Simulation summary

Task: estimate the RPBE//rev-vdW-DF2 result for the formation of 2 NH2* from N2H4* on Rh(111) at a precoverage of 2.0 CH2CHCH2 nm⁻² (slab cell with a surface area of 1.01 nm²) (remark: not checked against measurements).
Answer: Δ_rE for separately adsorbed species -1.22 eV